dissociation step *Si3H8 → *SiH3SiH2 + *SiH3 on the (100) facet of CoSi terminated by both Co and Si / harmonic transition-state theory on RPBE//rev-vdW-DF2 (remark: it probably has a faster way to split) / log10 of the site-normalized backward rate constant in s⁻¹ at unit coverages, 300 °C 7.1 / log10 of the reaction probability per incident gas molecule at 300 °C 0.0